Computed values

Sn3Ge2S10 [P-3m1] (-0.8% biaxial strain in the (0001) plane) was studied in LDA, where its average volume per atom equals 20.4 Å^3/atom.
Within r2SCAN, rhombohedral Mg₃ZnSTe₃ [R3m] is found to have an E_form of -1.03 eV per atom.
cubic Ag-In-Sn compound Ag₆InSn [Fm3̄m] was studied in PBEsol, where its lowest ω_opt(Γ) (< 0 if imaginary) equals 67.18 cm-1, its e-ph coupling constant equals 0.335 and its 300 K electron mean free path equals 14.63 nm.
tetragonal Hf-Sn compound Hf₂Sn [I4/mcm] was studied in r2SCAN+SOC, where its E_form equals -0.34 eV per atom.
rhombohedral Cd₄HgS₃Te₂ [R3m] ([112̄0], [11̄00] shear strain component = +2.25%) was studied in Stillinger-Weber (force field), where its E_strain equals 1.120 meV per atom and its shear stress τ equals 0.564 GPa.
Within evGW0@r2SCAN, rhombohedral calcium yttrium tin oxide CaY₂SnO₆ [R3] is found to have a calculated VBM–CBM gap of 5.80 eV.
monoclinic barium calcium platinum oxide BaCaPtO₃ [C2/m] was studied in r2SCAN+rVV10, where its average volume per atom equals 15.2 Å^3/atom.
Within PBEsol, Zn7S3Te4 [Imm2] (remark: doubtful) is found to have an average high-frequency dielectric constant of 8.142 and a zero-frequency electronic refractive index (directional average) of 2.853.